First-principles data

According to MS1, Sr2MnS2F2 in P-4m2 has a maximum site-projected spin moment of 4.153 μB.